Formula	Space group	Case	Functional	Remark	Result	lab value
NaYP2O7	P21, No. 4	-	r2SCAN	-	square root of the a-axis mean-square displacement of Na at 298 K 0.139 Å; rms displacement of Na along the b axis at 298 K 0.129 Å; root-mean-square displacement of sodium along the c axis at 298 K 0.142 Å; square root of the a-axis mean-square displacement of Y at 298 K 0.081 Å; rms displacement of Y along the b axis at 298 K 0.097 Å; root-mean-square displacement of yttrium along the c axis at 298 K 0.090 Å	-
BaZr2O5	C2/m, No. 12	-	r2SCAN	-	constant-volume specific heat capacity at 298 K 0.401 kJ/(kg K)	-
Cu(OH)F	P21/c, No. 14	-	r2SCAN+rVV10	-	heat of formation -1.3 eV atom⁻¹	-
Sr2VO4Cl	Pbcm, No. 57	300 K	r2SCAN	-	single-grain lattice thermal conductivity κl (a axis, 100 nm grain) 1.5 W/(m·K); single-grain lattice thermal conductivity κl (b axis, 100 nm grain) 2.1 W/(m·K); c-axis κph within one 100 nm crystallite 1.7 W/(m·K)	-
Cu2MgSiTe4	I-42m, No. 121	electrons	HSE06 + spin-orbit coupling	-	300 K Seebeck coefficient when doped to 1e+18 carriers per cubic centimeter -423 uV/K; 300 K Seebeck coefficient when doped to 1e+19 carriers per cubic centimeter -232 uV/K; 300 K Seebeck coefficient when doped to 1e+20 carriers per cubic centimeter -90 uV/K; 300 K Seebeck coefficient when doped to 1e+21 carriers per cubic centimeter -45 uV/K	-
Sr3Ni2O5	Immm, No. 71	300 K	r2SCAN+U	-	cubic anharmonicity of the forces at classical thermal amplitudes as a percentage of the harmonic term 17; percent of heat-carrying phonon scattering due to four-phonon processes 8; coherence contribution to lattice thermal conductivity in percent 5	-
Sm3TaO7	C2221	-	r2SCAN	-	average on-site force constant of Sm 216 N/m; average on-site force constant of Ta 479 N/m; average on-site force constant of O 190 N/m	-
Ba4SrAu2O8	I4/mmm, No. 139	-	r2SCAN + spin-orbit coupling	-	intrinsic thermopower at 900 K with a scattering rate proportional to the density of states -876 uV/K	-
fluorite-type NiSi2	-	-	r2SCAN	-	heat of formation -0.4 eV atom⁻¹	formation enthalpy -92.9 kJ/mol (298 K)
MgAl2SiN4	I-42m, No. 121	-	r2SCAN	-	nearest-neighbour Si–N distance 1.75 Å; nearest-neighbour Al–N distance 1.90 Å; nearest-neighbour Mg–N distance 2.06 Å	-
ordered Sr0.5Ca0.5O	R-3m, No. 166	holes	HSE06 + spin-orbit coupling	-	maximum S²σ/τ at 300 K 24 ×10¹⁰ W/(m K² s); maximum S²σ/τ at 600 K 72 ×10¹⁰ W/(m K² s); maximum S²σ/τ at 900 K 110 ×10¹⁰ W/(m K² s)	-
ScSbS3	P21/m, No. 11	300 K	r2SCAN+rVV10	-	v_median of heat carriers along the axis of largest κ 2.0 km s⁻¹; median lifetime of heat-carrying phonons along the direction of highest thermal conductivity 16 ps	-
Ba2P7Cl	P21/m, No. 11	300 K	r2SCAN+rVV10	-	frequency at 50% cumulative lattice thermal conductivity for 100 nm grains 45 1/cm; frequency at 90% cumulative lattice thermal conductivity for 100 nm grains 124 1/cm	-
AgHg2AlS4	I-42m, No. 121	-	r2SCAN	-	ordinary index of refraction no (E ⊥ c) 2.650; refractive index nc (E ∥ c) 2.619	-
RbScS2	R-3m, No. 166	300 K	r2SCAN	-	cubic anharmonicity of the forces at classical thermal amplitudes as a percentage of the harmonic term 19; percent of heat-carrying phonon scattering due to four-phonon processes 8; coherence contribution to lattice thermal conductivity in percent 2	-
RbC2N7O6	P-1, No. 2	electrons	r2SCAN + spin-orbit coupling	The electrons are so heavy that they may hop rather than move in bands, which the calculation assumes	600 K Seebeck coefficient when doped to 1e+18 carriers per cubic centimeter -774 uV/K; 600 K Seebeck coefficient when doped to 1e+19 carriers per cubic centimeter -575 uV/K; 600 K Seebeck coefficient when doped to 1e+20 carriers per cubic centimeter -377 uV/K; 600 K Seebeck coefficient when doped to 1e+21 carriers per cubic centimeter -180 uV/K	-